## InVSe2 [P-6m2], [0001], [1-100] shear strain component = +1.5%
WC results
density of states within about 0.2 eV of the Fermi level: 0.558 states/eV per atom
mean Fermi velocity: 3.493 10⁵ m/s

## fluorite-type PtIn2
LDA (VWN) results
density of states within about 0.2 eV of the Fermi level: 0.387 states/eV per atom
mean Fermi velocity: 11.16 10⁵ m/s

## MgZr2Al [I4/mmm]
rev-vdW-DF2 results
density of states within about 0.2 eV of the Fermi level: 0.929 states/eV per atom
mean Fermi velocity: 3.698 10⁵ m/s

## ZrTiPd [P4/nmm], (001) biaxial strain, ε = +0.8%
PBEsol+SOC results
density of states within about 0.2 eV of the Fermi level: 0.835 states/eV per atom

## NbAuAl2 [P4/mmm], constrained to the NbRhAl2 lattice
WC results
density of states within about 0.2 eV of the Fermi level: 0.367 states/eV per atom
mean Fermi velocity: 5.622 10⁵ m/s

## LaHfP2 [R-3m]
MS2 results
density of states within about 0.2 eV of the Fermi level: 0.353 states/eV per atom
mean Fermi velocity: 6.735 10⁵ m/s

## YTiRuAg [P4mm], constrained to the YScRuAg lattice
r2SCAN results
density of states within about 0.2 eV of the Fermi level: 0.821 states/eV per atom
mean Fermi velocity: 3.017 10⁵ m/s
Drude plasma energy (mean over directions): 3.572 eV
Drude plasma energy (in the basal plane): 3.598 eV
Drude plasma energy (along c): 3.518 eV
resistivity times mean free path, ρλ (mean over directions): 13.78 10⁻¹⁶ Ω m²

## AuPb [P21/m]
PBEsol results
density of states within about 0.2 eV of the Fermi level: 0.411 states/eV per atom
shear modulus (Hill average): 14.41 GPa
Young's modulus (Hill average): 40.67 GPa
Poisson's ratio (Hill average): 0.411
longitudinal speed of sound in a polycrystal: 2.579 km/s
transverse speed of sound in a polycrystal: 1.003 km/s

## VPt5 [Cmmm]
AM05 results
density of states within about 0.2 eV of the Fermi level: 1.156 states/eV per atom
spin polarisation near the Fermi level: 21.79 %
largest spin moment on one atom: 0.663 μB

## Ti2SSe3 [Pm], +3% uniaxial strain along [100]
rVV10 results
density of states within about 0.2 eV of the Fermi level: 0.262 states/eV per atom
energy relative to the unstrained cell: 1.993 meV/atom
uniaxial stress, positive in tension: 0.965 GPa

## Nb6MoW3 [Amm2]
r2SCAN results
density of states within about 0.2 eV of the Fermi level: 0.800 states/eV per atom

## Ta4Cr3 [P6/mmm], +1.2% uniaxial deformation along [0001]
LDA results
density of states within about 0.2 eV of the Fermi level: 0.809 states/eV per atom

## Ti3Au2NiGaAl2 [Amm2]
HSE06 results
density of states within about 0.2 eV of the Fermi level: 0.424 states/eV per atom

## MnNi5 [P-6m2]
AM05+SOC results
density of states within about 0.2 eV of the Fermi level: 1.970 states/eV per atom
largest spin moment on one atom: 1.226 μB
largest orbital moment on one atom, in size: 0.056 μB

## Sc2MnNi2Sn [P-3m1]
AM05 results
density of states within about 0.2 eV of the Fermi level: 1.022 states/eV per atom
spin polarisation near the Fermi level: -41.92 %
largest spin moment on one atom: 3.397 μB

## LaGa6Si [P4/mmm], constrained to the LaGa6Al lattice
r2SCAN results
remark: doubtful
density of states within about 0.2 eV of the Fermi level: 0.359 states/eV per atom

## ZnWF6 [R-3]
LDA results
density of states within about 0.2 eV of the Fermi level: 1.724 states/eV per atom

## BaSrIn2 [P4/mmm]
r2SCAN results
density of states within about 0.2 eV of the Fermi level: 0.495 states/eV per atom
mean Fermi velocity: 6.600 10⁵ m/s
Drude plasma energy (mean over directions): 4.467 eV
Drude plasma energy (in the basal plane): 5.041 eV
Drude plasma energy (along c): 3.007 eV
resistivity times mean free path, ρλ (mean over directions): 19.20 10⁻¹⁶ Ω m²

## Pt2Co3 [R-3m]
PBEsol results
density of states within about 0.2 eV of the Fermi level: 0.974 states/eV per atom
spin polarisation near the Fermi level: -63.07 %
shear modulus (Hill average): 123.1 GPa
Young's modulus (Hill average): 317.5 GPa
elastic constant C11: 460.6 GPa
elastic constant C12: 170.1 GPa

## LiS8 [P-1], under 6 GPa pressure
optB88-vdW results
density of states within about 0.2 eV of the Fermi level: 0.233 states/eV per atom

## Sc3PdGa5 [P-62m]
HSE06 results
density of states within about 0.2 eV of the Fermi level: 0.198 states/eV per atom

## ScCdPd4 [F-43m], on the lattice of ScCdNi4
HSE06 results
density of states within about 0.2 eV of the Fermi level: 0.265 states/eV per atom

## Ti2HfZn [I4/mmm]
rev-vdW-DF2 results
density of states within about 0.2 eV of the Fermi level: 0.921 states/eV per atom
mean Fermi velocity: 2.232 10⁵ m/s

## NiBi2 [C2/m], under 1 GPa pressure
PBEsol results
density of states within about 0.2 eV of the Fermi level: 0.445 states/eV per atom

## CaLa2Mg [P4mm]
WC results
density of states within about 0.2 eV of the Fermi level: 1.251 states/eV per atom
mean Fermi velocity: 2.722 10⁵ m/s

## CsCl-type LuZn
r2SCAN results
density of states within about 0.2 eV of the Fermi level: 0.653 states/eV per atom
mean Fermi velocity: 5.246 10⁵ m/s
Drude plasma energy (mean over directions): 5.216 eV
resistivity times mean free path, ρλ (mean over directions): 10.89 10⁻¹⁶ Ω m²

## TaNbW2C2 [Pm]
PBEsol results
density of states within about 0.2 eV of the Fermi level: 0.384 states/eV per atom
shear modulus (Hill average): 165.6 GPa
Young's modulus (Hill average): 417.7 GPa
Drude plasma energy (mean over directions): 5.525 eV
resistivity times mean free path, ρλ (mean over directions): 10.69 10⁻¹⁶ Ω m²
Poisson's ratio (Hill average): 0.261

## Hf2GaBi3 [P-4m2]
r2SCAN+rVV10 results
density of states within about 0.2 eV of the Fermi level: 0.418 states/eV per atom

## HfTiAu2 [P4mm], under 7.5 GPa pressure
PBEsol results
density of states within about 0.2 eV of the Fermi level: 0.492 states/eV per atom
mean Fermi velocity: 4.510 10⁵ m/s

## CaAgAl4 [F-43m]
revTPSS results
remark: doubtful
density of states within about 0.2 eV of the Fermi level: 0.676 states/eV per atom

## TiCu5 [F-43m]
WC results
density of states within about 0.2 eV of the Fermi level: 0.696 states/eV per atom

## Nb3CrC4 [Pm-3m]
SCAN+rVV10 results
density of states within about 0.2 eV of the Fermi level: 0.285 states/eV per atom
spin polarisation near the Fermi level: -4.59 %
largest spin moment on one atom: 2.412 μB